Simulation summary

HSE06 on r²SCAN geometries run on amorphous InGaZnO4 cooled from the melt at 270 K/ps, O atom (bonded to 2 In and 2 Zn at 1.99 to 2.50 Å), defect-free, melt-quenched sample 2 (remark: such values missed their lab check; a learned potential made the glass; the sign means little, as η is near 1) finished: ¹⁷O quadrupolar coupling constant C_Q = 3.60 MHz